| Formula | Space group | Method | Random phase approximation correction to the energy above the starting structure [meV per atom] | E_RPA − E_RPA(start) [meV per atom] | Extra stabilisation relative to the starting phase due to the random phase approximation [meV per atom] |
|---|---|---|---|---|---|
| C1 K1 N1 | Pmmn, #59 | the RPA on two polymorphs | 0.0 | 0.0 | 0.0 |